Calculated properties

According to r2SCAN, a Zn atom (bonded to 4 O; 3.58 Å from the defect) at an O vacancy holding one H (charge +1; as H on metal; the missing O was bonded to 3 Ga; nearest metals Ga at 1.9 Å, Ga at 2.0 Å, Ga at 2.1 Å, Ga at 3.0 Å and Ga at 3.5 Å) in gallium zinc oxide (amorphous, 5 Ga per 1 Zn) (remark: not checked against measurements; a learned potential made the glass; without the cell's charged background, about 0.2 eV higher per unit of positive charge; with the core hole its sign may differ) has a Zn 1s BE shift (initial state only) vs. mean Zn BE of the defect-free film of 0.36 eV and a ΔEB(Zn 1s, initial state) with respect to the same site in the defect-free cell of -0.04 eV.
According to r2SCAN, a Zn atom (bonded to 4 O; 3.54 Å from the defect) at interstitial H (charge +1; as a hydroxyl; nearest metals Zn at 2.5 Å, Zn at 2.6 Å, In at 2.8 Å, In at 2.8 Å and In at 3.2 Å) in amorphous In-Ga-Zn oxide (In:Ga:Zn = 2:1:2) (remark: not checked against measurements; a learned potential made the glass; includes a lasting rearrangement of the glass; without the cell's charged background, about 0.2 eV higher per unit of positive charge; with the core hole its sign may differ) has a Zn 1s BE shift (initial state only) vs. mean Zn BE of the defect-free film of 0.50 eV and a ΔEB(Zn 1s, initial state) with respect to the same site in the defect-free cell of -0.12 eV.
According to r2SCAN, a Zn atom (with a share of the trapped electrons; neighbours O at 1.95, 1.99 and 2.05 Å; nearest metal In at 2.54 Å; 4.71 Å from the defect) at interstitial H (charge -1; as a hydroxyl; nearest metals Zn at 2.3 Å, In at 2.6 Å, Ga at 2.8 Å, In at 2.9 Å and Zn at 3.0 Å) in amorphous In-Ga-Zn-O (In:Ga:Zn = 5:1:3) (remark: not checked against measurements; a learned potential made the glass; it may ionize in a larger cell; metals trap two of the electrons, and in HSE06 such forms are almost never as stable as charge +1; without the cell's charged background, about 0.2 eV higher per unit of positive charge; with the core hole its sign may differ) has a Zn 1s BE shift (initial state only) vs. mean Zn BE of the defect-free film of 0.56 eV and a ΔEB(Zn 1s, initial state) with respect to the same site in the defect-free cell of 0.60 eV.
According to r2SCAN, a Zn atom (with a share of the trapped electrons; neighbours O at 1.98, 2.04 and 2.14 Å; nearest metal Ga at 2.43 Å; 1.54 Å from the defect) at an O vacancy holding one H (charge -1; as H on metal; the missing O was bonded to 1 Ga and 2 Zn; nearest metals Zn at 1.5 Å, Ga at 1.6 Å, Zn at 1.9 Å, Ga at 3.2 Å and Zn at 3.2 Å) in gallium zinc oxide (amorphous, 1 Ga per 2 Zn) (remark: not checked against measurements; a learned potential made the glass; metals trap two of the electrons, and in HSE06 such forms are almost never as stable as charge +1; without the cell's charged background, about 0.2 eV higher per unit of positive charge; with the core hole its sign may differ) has a Zn 1s BE shift (initial state only) vs. mean Zn BE of the defect-free film of 0.13 eV and a ΔEB(Zn 1s, initial state) with respect to the same site in the defect-free cell of 0.46 eV.
At the r2SCAN level, a Zn atom (neighbours O at 2.00, 2.03, 2.07, 2.08 and 2.08 Å; nearest metal Zn at 2.95 Å; 2.66 Å from the defect) at interstitial H (charge +1; as a hydroxyl; nearest metals Zn at 2.4 Å, Zn at 2.5 Å, Zn at 2.7 Å, Zn at 2.8 Å and Ga at 3.1 Å) in amorphous In-Ga-Zn-O (In:Ga:Zn = 3:1:2) (remark: not checked against measurements; a learned potential made the glass; without the cell's charged background, about 0.2 eV higher per unit of positive charge; with the core hole its sign may differ) shows a Zn 1s BE shift (initial state only) vs. mean Zn BE of the defect-free film of -0.24 eV and a ΔEB(Zn 1s, initial state) with respect to the same site in the defect-free cell of -0.38 eV.
According to r2SCAN, a Zn atom (bonded to 3 O; to 4 O without the defect; 2.51 Å from the defect) at an O vacancy (charge 0; the missing O was bonded to 1 In and 3 Zn; nearest metals In at 2.1 Å, Zn at 2.2 Å, Zn at 2.5 Å, Zn at 2.7 Å and Zn at 3.1 Å) in indium zinc oxide (amorphous, 1 In per 5 Zn) (remark: not checked against measurements; a learned potential made the glass; it may ionize in a larger cell; with the core hole its sign may differ) has a Zn 1s BE shift (initial state only) vs. mean Zn BE of the defect-free film of 1.06 eV and a ΔEB(Zn 1s, initial state) with respect to the same site in the defect-free cell of 0.93 eV.
At the r2SCAN level, a Zn atom (bonded to 4 O; 3.74 Å from the defect) at an O vacancy with one H 3.0 Å away (charge -1; as H on metal; the missing O was bonded to 1 In and 3 Zn; the metals nearest to the vacant site are Zn at 1.4 Å, Zn at 1.5 Å, In at 2.1 Å, Zn at 2.5 Å and Zn at 3.2 Å) in indium zinc oxide (amorphous, 1 In per 3 Zn) (remark: not checked against measurements; a learned potential made the glass; it may ionize in a larger cell; metals trap two of the electrons, and in HSE06 such forms are almost never as stable as charge +1; without the cell's charged background, about 0.2 eV higher per unit of positive charge; with the core hole its sign may differ) shows a Zn 1s BE shift (initial state only) vs. mean Zn BE of the defect-free film of -0.13 eV and a ΔEB(Zn 1s, initial state) with respect to the same site in the defect-free cell of 0.03 eV.
At the r2SCAN level, a Zn atom (bonded to 5 O; 3.51 Å from the defect) at an O vacancy (charge +2; the missing O was bonded to 1 Ga and 2 Zn; nearest metals Zn at 2.3 Å, Zn at 2.4 Å, Ga at 2.5 Å, Zn at 2.9 Å and Ga at 3.0 Å) in amorphous In-Ga-Zn-O (In:Ga:Zn = 1:3:6) (remark: not checked against measurements; a learned potential made the glass; without the cell's charged background, about 0.2 eV higher per unit of positive charge; with the core hole its sign may differ) shows a Zn 1s BE shift (initial state only) vs. mean Zn BE of the defect-free film of 0.66 eV and a ΔEB(Zn 1s, initial state) with respect to the same site in the defect-free cell of 0.14 eV.
At the r2SCAN level, a Zn atom (bonded to 4 O; 3.58 Å from the defect) at an O vacancy holding one H (charge -1; as H on metal; the missing O was bonded to 1 In and 3 Zn; nearest metals Zn at 1.7 Å, Zn at 1.9 Å, Zn at 2.0 Å, In at 2.4 Å and Zn at 3.6 Å) in amorphous In-Ga-Zn oxide (In:Ga:Zn = 1:1:4) (remark: not checked against measurements; a learned potential made the glass; it may ionize in a larger cell; metals trap two of the electrons, and in HSE06 such forms are almost never as stable as charge +1; includes a lasting rearrangement of the glass; without the cell's charged background, about 0.2 eV higher per unit of positive charge; with the core hole its sign may differ) shows a Zn 1s BE shift (initial state only) vs. mean Zn BE of the defect-free film of -0.30 eV and a ΔEB(Zn 1s, initial state) with respect to the same site in the defect-free cell of -0.69 eV.
According to r2SCAN, a Zn atom (bonded to 5 O; 3.60 Å from the defect) at interstitial H (charge -1; as a hydroxyl; nearest metals Zn at 2.4 Å, Zn at 2.5 Å, In at 2.9 Å, Zn at 3.0 Å and In at 3.1 Å) in indium zinc oxide (amorphous, 1 In per 2 Zn) (remark: not checked against measurements; a learned potential made the glass; it may ionize in a larger cell; metals trap two of the electrons, and in HSE06 such forms are almost never as stable as charge +1; includes a lasting rearrangement of the glass; without the cell's charged background, about 0.2 eV higher per unit of positive charge; with the core hole its sign may differ) has a Zn 1s BE shift (initial state only) vs. mean Zn BE of the defect-free film of -0.55 eV and a ΔEB(Zn 1s, initial state) with respect to the same site in the defect-free cell of -0.02 eV.
At the r2SCAN level, a Zn atom (bonded to 4 O; 3.09 Å from the defect) at interstitial H (charge +1; as a hydroxyl; nearest metals Zn at 2.4 Å, Ga at 2.5 Å, Zn at 2.6 Å, Ga at 2.6 Å and Zn at 2.8 Å) in gallium zinc oxide (amorphous, 1 Ga per 5 Zn) (remark: not checked against measurements; a learned potential made the glass; without the cell's charged background, about 0.2 eV higher per unit of positive charge; with the core hole its sign may differ) shows a Zn 1s BE shift (initial state only) vs. mean Zn BE of the defect-free film of -0.07 eV and a ΔEB(Zn 1s, initial state) with respect to the same site in the defect-free cell of 0.17 eV.
At the r2SCAN level, a Zn atom (bonded to 5 O; 3.49 Å from the defect) at interstitial H (charge +1; as a hydroxyl; nearest metals In at 2.5 Å, Zn at 2.6 Å, In at 2.6 Å, Zn at 2.7 Å and Zn at 2.8 Å) in amorphous In-Ga-Zn oxide (In:Ga:Zn = 2:1:3) (remark: not checked against measurements; a learned potential made the glass; without the cell's charged background, about 0.2 eV higher per unit of positive charge; with the core hole its sign may differ) shows a Zn 1s BE shift (initial state only) vs. mean Zn BE of the defect-free film of -0.10 eV and a ΔEB(Zn 1s, initial state) with respect to the same site in the defect-free cell of 0.12 eV.
According to r2SCAN, a Zn atom (bonded to 4 O; 3.61 Å from the defect) at an O vacancy (charge +2; the missing O was bonded to 3 Ga; nearest metals Ga at 1.8 Å, Ga at 1.8 Å, Ga at 2.3 Å, Zn at 3.3 Å and Zn at 3.4 Å) in amorphous Ga-Zn oxide (Ga:Zn = 1:1) (remark: not checked against measurements; a learned potential made the glass; includes a lasting rearrangement of the glass; without the cell's charged background, about 0.2 eV higher per unit of positive charge; with the core hole its sign may differ) has a Zn 1s BE shift (initial state only) vs. mean Zn BE of the defect-free film of 0.17 eV and a ΔEB(Zn 1s, initial state) with respect to the same site in the defect-free cell of 0.16 eV.
At the r2SCAN level, a Zn atom (bonded to 4 O; to 5 O without the defect; 2.07 Å from the defect) at an O vacancy holding two H (charge 0; as two H on metals; the missing O was bonded to 1 In, 1 Ga and 1 Zn; nearest metals Ga at 1.7 Å, Zn at 2.1 Å, In at 2.3 Å, Ga at 3.3 Å and Ga at 3.7 Å) in amorphous In-Ga-Zn-O (In:Ga:Zn = 1:4:1) (remark: not checked against measurements; a learned potential made the glass; with the core hole its sign may differ) shows a Zn 1s BE shift (initial state only) vs. mean Zn BE of the defect-free film of 0.40 eV and a ΔEB(Zn 1s, initial state) with respect to the same site in the defect-free cell of 0.51 eV.
According to r2SCAN, a Zn atom (bonded to 4 O; 2.69 Å from the defect) at an O vacancy holding two H (charge +2; as one H on metal and a hydroxyl; the missing O was bonded to 2 Ga and 2 Zn; nearest metals Ga at 1.9 Å, Zn at 1.9 Å, Ga at 2.4 Å, Zn at 2.5 Å and Zn at 3.3 Å) in gallium zinc oxide (amorphous, 2 Ga per 1 Zn) (remark: not checked against measurements; a learned potential made the glass; without the cell's charged background, about 0.2 eV higher per unit of positive charge; with the core hole its sign may differ) has a Zn 1s BE shift (initial state only) vs. mean Zn BE of the defect-free film of -0.16 eV and a ΔEB(Zn 1s, initial state) with respect to the same site in the defect-free cell of 0.18 eV.
At the r2SCAN level, a Zn atom (with a share of the trapped electrons; neighbours O at 2.01, 2.09, 2.30 and 2.31 Å; nearest metal Ga at 2.40 Å; 1.72 Å from the defect) at an O vacancy holding one H (charge -1; as H on metal; the missing O was bonded to 1 In, 1 Ga and 1 Zn; nearest metals Ga at 1.7 Å, Zn at 1.7 Å, In at 2.4 Å, Ga at 2.6 Å and In at 2.9 Å) in amorphous InGaZnO4 (remark: not checked against measurements; a learned potential made the glass; it may ionize in a larger cell; metals trap two of the electrons, and in HSE06 such forms are almost never as stable as charge +1; without the cell's charged background, about 0.2 eV higher per unit of positive charge; with the core hole its sign may differ) shows a Zn 1s BE shift (initial state only) vs. mean Zn BE of the defect-free film of 0.35 eV and a ΔEB(Zn 1s, initial state) with respect to the same site in the defect-free cell of 0.23 eV.
At the r2SCAN level, a Zn atom (bonded to 4 O; 3.10 Å from the defect) at an O vacancy holding one H (charge +1; as H on metal; the missing O was bonded to 3 In; nearest metals In at 2.1 Å, In at 2.2 Å, In at 2.5 Å, Zn at 3.1 Å and Zn at 3.1 Å) in indium zinc oxide (amorphous, 2 In per 1 Zn) (remark: not checked against measurements; a learned potential made the glass; without the cell's charged background, about 0.2 eV higher per unit of positive charge; with the core hole its sign may differ) shows a Zn 1s BE shift (initial state only) vs. mean Zn BE of the defect-free film of -0.18 eV and a ΔEB(Zn 1s, initial state) with respect to the same site in the defect-free cell of 0.12 eV.
According to r2SCAN, a Zn atom (bonded to 5 O; 3.54 Å from the defect) at interstitial H (charge -1; as H on metal; nearest metals In at 1.9 Å, In at 1.9 Å, In at 3.2 Å, In at 3.2 Å and In at 3.5 Å) in indium zinc oxide (amorphous, 5 In per 1 Zn) (remark: not checked against measurements; a learned potential made the glass; usually not the lowest form at this charge; includes a lasting rearrangement of the glass; without the cell's charged background, about 0.2 eV higher per unit of positive charge; with the core hole its sign may differ) has a Zn 1s BE shift (initial state only) vs. mean Zn BE of the defect-free film of -0.56 eV and a ΔEB(Zn 1s, initial state) with respect to the same site in the defect-free cell of 0.02 eV.